Calculated properties

Li<sub>3</sub>CrF<sub>4</sub> in P4/mmm | r2SCAN+U (remark: the magnetic order is undecided) | net spin moment: 0.03 μB per atom
CsInO2 in I-42d | r2SCAN+rVV10 | net spin moment: 0.00 μB per atom
Cs<sub>2</sub>LiScF<sub>6</sub> in Fm-3m | r2SCAN | net spin moment: 0.00 μB per atom
NbH<sub>2</sub> in P6<sub>3</sub>mc | r2SCAN | net spin moment: 0.00 μB per atom
MgSbO(BO<sub>3</sub>) in Pnma | HSE06 | net spin moment: 0.00 μB per atom
LaZn2P2 in P-3m1 | r2SCAN | net spin moment: 0.00 μB per atom
γ-MnS | r2SCAN | net spin moment: 0.00 μB per atom
KAu<sub>3</sub>S<sub>2</sub> in P-3m1 | r2SCAN+rVV10 | net spin moment: 0.00 μB per atom
HfOBr<sub>2</sub> in Imm2 | r2SCAN | net spin moment: 0.00 μB per atom
MoPoO<sub>4</sub>(SO<sub>4</sub>) in P3m1 | r2SCAN | net spin moment: 0.00 μB per atom
NaOH·H2O in Cc | r2SCAN | net spin moment: 0.00 μB per atom
Hg<sub>3</sub>I in P-62m | r2SCAN+rVV10 | net spin moment: 0.00 μB per atom
BiSbSe<sub>2</sub>S in Pnma | r2SCAN+rVV10 | net spin moment: 0.00 μB per atom
MgFe<sub>2</sub>Co<sub>2</sub>Si<sub>3</sub> in P-4m2 | r2SCAN | net spin moment: 0.00 μB per atom
tetragonal ZrOS | HSE06 | net spin moment: 0.00 μB per atom
Li<sub>4</sub>Pd<sub>2</sub>SiAs in P-4m2 | r2SCAN | net spin moment: 0.00 μB per atom
K2TiCl6 in I4/m | r2SCAN | net spin moment: 0.00 μB per atom
HoIn<sub>3</sub>Te<sub>4</sub> in R-3m | r2SCAN (remark: 4f moments left out) | net spin moment: 0.00 μB per atom
Al<sub>2</sub>Br<sub>3</sub>Cl<sub>3</sub> in P31m | r2SCAN+rVV10 | net spin moment: 0.00 μB per atom
Ta<sub>2</sub>O<sub>3</sub>Cl<sub>4</sub> in C2/m | r2SCAN+D4 | net spin moment: 0.00 μB per atom
BaCd2P2 in P-3m1 | r2SCAN | net spin moment: 0.00 μB per atom
CsCl2F7 in C2/m | HSE06 | net spin moment: 0.00 μB per atom
Rb<sub>2</sub>KZrOF<sub>5</sub> in I4mm | r2SCAN | net spin moment: 0.00 μB per atom
LiNi<sub>2</sub>Al<sub>5</sub> in I4/mmm | r2SCAN | net spin moment: 0.00 μB per atom
Re<sub>3</sub>Ir<sub>4</sub>Cu in P-6m2 | r2SCAN | net spin moment: 0.00 μB per atom
SrTl<sub>4</sub> in I4/m | r2SCAN | net spin moment: 0.00 μB per atom
Ca4MgRh3H12 in Im-3m | r2SCAN | net spin moment: 0.00 μB per atom
Rb<sub>2</sub>TlBiO<sub>3</sub> in P2<sub>1</sub>3 | r2SCAN+rVV10 | net spin moment: 0.00 μB per atom
ScNiAs in F-43m | PBEsol | net spin moment: 0.00 μB per atom
LaFeBeB in Pc | r2SCAN+rVV10 | net spin moment: 0.00 μB per atom
BiScO<sub>3</sub> in R3c | r2SCAN | net spin moment: 0.00 μB per atom
CsSb(CO<sub>3</sub>)F<sub>2</sub> in P1 | r2SCAN | net spin moment: 0.00 μB per atom